PBEsol gives the (11-20) surface plane of Pb2STe (R3m) (film thickness 10.6 Å) a valence band maximum below the vacuum level of 4.63 eV.

PBEsol+D3(BJ) gives the (001) surface plane of Ba2PbF6 (Immm) (film thickness 12.8 Å) a valence band maximum below the vacuum level of 5.35 eV.